| crystal | system | method | remark | pair interaction energy at an interatomic distance of 1.5 Å [eV] | pair interaction energy at an interatomic distance of 1.6 Å [eV] | pair interaction energy at an interatomic distance of 1.8 Å [eV] | pair interaction energy at an interatomic distance of 2 Å [eV] |
|---|---|---|---|---|---|---|---|
| single gas-phase pair of neutral Na and Cl atoms | lowest state found, referenced to the free atoms | scalar-relativistic PBE0 | not checked against measurements | 5.348 | 2.173 | -1.618 | -3.312 |